Formula	Space group	Case	Functional	Vacuum work function [eV]
RhRuS₄ (100) surface	P2₁/c	terminated by S over Ru	r2SCAN	4.5
ZrTiAs (101) surface	I4/mmm	terminated by half a plane of Ti over Zr	r2SCAN	3.3
LaAl₄ (001) surface	I4/mmm	terminated by half a plane of La over Al	r2SCAN	3.0
ScPdZn (001) surface	Cmcm	terminated by ScPd over Zn	r2SCAN	3.5
Y₂CoGa₈ (001) surface	P4/mmm	terminated by YGa over 2 Ga	r2SCAN	3.4
NaLi₂Ru₆O₁₂ (11-20) surface	P-6	terminated by NaLi (out of NaLi₂) over O	r2SCAN	3.9
Sc₆In₂O (110) surface	Fm-3m	terminated by 4 Sc over Sc₂In₂O	r2SCAN	3.1
La₄AsS₃ (001) surface	I4/mmm	terminated by La₂AsS over La₂S₂	r2SCAN+rVV10	2.7